formula; space group; method; states at the Fermi level per eV per atom of its element (Sc 3d); states at the Fermi level per eV per atom of its element (Hf 5d); states at the Fermi level per eV per atom of its element (S 3p)
ScHfS3; P21/m; r²SCAN; 0.98; 1.23; 0.11